When Ru2BaSrO6 (P4/mmm) is calculated with r2SCAN, the spin polarization near the Fermi level is -59.30 %. We ran PBE on Sc2AlN3 (Immm) ([001] axis strained uniaxially by +1%) and found that its energy relative to the unstrained structure is 1.227 meV per atom and its axial stress under uniaxial loading (tensile positive) is 3.853 GPa. We ran MACE-MPA-0 (machine-learned potential) on SnGeSb4Te8 (C2/m) ((100) biaxial strain, ε = -2.4%) and found that its energy relative to the unstrained structure is 4.641 meV per atom and its mean biaxial stress (tension positive) is -0.994 GPa. We ran r2SCAN on SnCsClIBr (P4/mmm) ([100] axis strained uniaxially by -2.4%) (remark: doubtful) and found that its energy relative to the unstrained structure is 3.805 meV per atom.